[r²SCAN+rVV10] bare TiN(100), reaction RuCp2 → C10H9Ru* + H* (by C-H scission, with the H going to the surface's N; RuCp2 = bis(cyclopentadienyl)ruthenium) at a full inhibitor layer of acetic acid (bound by AcOH → C2H3O2* + ½ H2; 5.6 per nm²), 1.78 nm² cell: Bader atomic charge of the Ti atom taking part in the reaction, at the transition state = 1.98 e, Bader atomic charge of the N atom taking part in the reaction, at the transition state = -1.67 e, Bader atomic charge of the C atom taking part in the reaction, at the transition state = -0.17 e, Bader atomic charge of the H atom taking part in the reaction, at the transition state = 0.41 e
[r²SCAN+rVV10] TiO2 (rutile, P4₂/mnm, clean (110) surface), ligand transfer O* + Hacac → O-H* + acac*, which hands acac to a top Ti atom (originally bonded to 5 O), periodic surface cell, 1.15 nm² in area (remark: sensitive to the slab's thickness): q_TS(Ti) of the reacting atom (Bader) = 2.38 e, q_TS(H) of the reacting atom (Bader) = 0.67 e